First-principles data

[r2SCAN+rVV10] CsTlCdSe2 (C2/m): barycentre of the filled part of the Cd 4d band referenced to the valence band edge E_v = -8.01 eV, electron occupation of the 4p subshell per selenium atom = 5.0, barycentre of the filled part of the Se 4p band referenced to the valence band edge E_v = -1.63 eV
[r2SCAN+rVV10] Cs2SnSe3 (C2/m): barycentre of the filled part of the Se 4p band referenced to the valence band edge E_v = -1.13 eV
[r2SCAN+rVV10] Rb2AuTaSe4 (Fddd): barycentre of the filled part of the Se 4p band referenced to the valence band edge E_v = -2.25 eV
[r2SCAN+rVV10] triclinic RbTlHg2Br8 (P-1): barycentre of the filled part of the Hg 5d band referenced to the valence band edge E_v = -5.73 eV, electron occupation of the 4p subshell per bromine atom = 5.4, barycentre of the filled part of the Br 4p band referenced to the valence band edge E_v = -1.42 eV
[r2SCAN+rVV10] monoclinic LaAg2Cl5 (C2/c): barycentre of the filled part of the Cl 3p band referenced to the valence band edge E_v = -2.86 eV
[r2SCAN] trigonal La2H2TeSe (P-3m1): barycentre of the filled part of the Te 5s band referenced to the valence band edge E_v = -9.62 eV, electron occupation of the 5p subshell per tellurium atom = 4.5, barycentre of the filled part of the Te 5p band referenced to the valence band edge E_v = -1.17 eV, electron occupation of the 4p subshell per selenium atom = 4.6, barycentre of the filled part of the Se 4p band referenced to the valence band edge E_v = -1.82 eV
[r2SCAN+rVV10] K3BiTe3 (P213): barycentre of the filled part of the Te 5s band referenced to the valence band edge E_v = -9.41 eV, electron occupation of the 5p subshell per tellurium atom = 4.9, barycentre of the filled part of the Te 5p band referenced to the valence band edge E_v = -0.89 eV
[r2SCAN+rVV10] monoclinic KTlAgBr5 (C2/c): barycentre of the filled part of the Ag 4d band referenced to the valence band edge E_v = -2.42 eV, electron occupation of the 4p subshell per bromine atom = 5.4, barycentre of the filled part of the Br 4p band referenced to the valence band edge E_v = -2.60 eV
[r2SCAN+rVV10] tetradymite-type Sb2Te2Se: barycentre of the filled part of the Te 5p band referenced to the valence band edge E_v = -2.90 eV, electron occupation of the 4p subshell per selenium atom = 4.5, barycentre of the filled part of the Se 4p band referenced to the valence band edge E_v = -3.24 eV
[r2SCAN+rVV10] tetragonal Rb2AsCl5 (I4mm): barycentre of the filled part of the Cl 3p band referenced to the valence band edge E_v = -1.92 eV
[r2SCAN+rVV10] monoclinic CaGd2Te4 (P2/m): barycentre of the filled part of the Te 5p band referenced to the valence band edge E_v = -1.92 eV
[r2SCAN+rVV10] Rb3LiNp2Se6 (C2/m): barycentre of the filled part of the Se 4p band referenced to the valence band edge E_v = -1.48 eV
[r2SCAN+rVV10] tetragonal K2ZnSiTe4 (I-42m): barycentre of the filled part of the Te 5s band referenced to the valence band edge E_v = -10.36 eV, electron occupation of the 5p subshell per tellurium atom = 4.7, barycentre of the filled part of the Te 5p band referenced to the valence band edge E_v = -1.75 eV
[r2SCAN+rVV10] trigonal Cs3Li2SnI9 (P-3m1): barycentre of the filled part of the I 5p band referenced to the valence band edge E_v = -1.42 eV
[r2SCAN] monoclinic CuMnScSe3 (P21/m): barycentre of the filled part of the Se 4p band referenced to the valence band edge E_v = -3.39 eV
[r2SCAN+rVV10] CsSbH2Cl8 (P-1): barycentre of the filled part of the H 1s band referenced to the valence band edge E_v = -4.76 eV, electron occupation of the 3p subshell per chlorine atom = 5.4, barycentre of the filled part of the Cl 3p band referenced to the valence band edge E_v = -1.42 eV
[r2SCAN+rVV10] monoclinic K2Ag2ThS4 (C2/m): barycentre of the filled part of the Th 5f band referenced to the valence band edge E_v = -1.67 eV, electron occupation of the 3p subshell per sulfur atom = 4.9, barycentre of the filled part of the S 3p band referenced to the valence band edge E_v = -2.40 eV
[r2SCAN+U] rhombohedral RbLi2CeBr6 (R-3): barycentre of the filled part of the Br 4p band referenced to the valence band edge E_v = -2.37 eV
[r2SCAN+rVV10] rhombohedral KAg2YBr6 (R3): barycentre of the filled part of the Br 4p band referenced to the valence band edge E_v = -2.50 eV
[r2SCAN] tetragonal FeGa2Se4 (P-42m): barycentre of the filled part of the Se 4p band referenced to the valence band edge E_v = -3.17 eV
[r2SCAN+rVV10] rhombohedral Pb2SeI2 (R-3m): barycentre of the filled part of the I 5p band referenced to the valence band edge E_v = -1.97 eV
[r2SCAN] monoclinic K3ScCr2Se6 (C2/m): barycentre of the filled part of the Se 4p band referenced to the valence band edge E_v = -2.26 eV
[r2SCAN] monoclinic MnSc2Se2S2 (Cm): barycentre of the filled part of the S 3p band referenced to the valence band edge E_v = -2.94 eV
[r2SCAN] orthorhombic BaLaCuS3 (Pnma): barycentre of the filled part of the Cu 3d band referenced to the valence band edge E_v = -1.57 eV, electron occupation of the 3p subshell per sulfur atom = 5.0, barycentre of the filled part of the S 3p band referenced to the valence band edge E_v = -2.44 eV
[r2SCAN+rVV10] orthorhombic Ba3ThS7 (Imm2): barycentre of the filled part of the S 3p band referenced to the valence band edge E_v = -1.84 eV
[r2SCAN+rVV10] RbK2LaI6 (R3): barycentre of the filled part of the La 4f band referenced to the valence band edge E_v = -0.42 eV, electron occupation of the 5p subshell per iodine atom = 5.5, barycentre of the filled part of the I 5p band referenced to the valence band edge E_v = -0.72 eV
[r2SCAN+rVV10] tetragonal K2CaYbBi2 (P-4m2): barycentre of the filled part of the Bi 6s band referenced to the valence band edge E_v = -10.72 eV, electron occupation of the 6p subshell per bismuth atom = 4.5, barycentre of the filled part of the Bi 6p band referenced to the valence band edge E_v = -2.10 eV
[r2SCAN+rVV10] orthorhombic BaGa2Te2S2 (Cccm): barycentre of the filled part of the Te 5s band referenced to the valence band edge E_v = -10.26 eV, electron occupation of the 5p subshell per tellurium atom = 4.6, barycentre of the filled part of the Te 5p band referenced to the valence band edge E_v = -1.71 eV, electron occupation of the 3p subshell per sulfur atom = 4.8, barycentre of the filled part of the S 3p band referenced to the valence band edge E_v = -2.32 eV
[r2SCAN+rVV10] monoclinic Cs2U3S8 (C2/m): barycentre of the filled part of the S 3p band referenced to the valence band edge E_v = -2.61 eV
[r2SCAN+rVV10] orthorhombic BaLaAgTeS2 (Cmcm): barycentre of the filled part of the La 4f band referenced to the valence band edge E_v = -1.47 eV, electron occupation of the 5s subshell per tellurium atom = 1.8, barycentre of the filled part of the Te 5s band referenced to the valence band edge E_v = -10.52 eV, electron occupation of the 5p subshell per tellurium atom = 4.9, barycentre of the filled part of the Te 5p band referenced to the valence band edge E_v = -1.99 eV, electron occupation of the 3p subshell per sulfur atom = 5.0
[r2SCAN+rVV10] monoclinic Tl3Bi2InTe6 (C2/m): barycentre of the filled part of the Te 5p band referenced to the valence band edge E_v = -2.42 eV
[r2SCAN+rVV10] tetragonal Ga2PoSe4 (I4/m): barycentre of the filled part of the Se 4p band referenced to the valence band edge E_v = -2.80 eV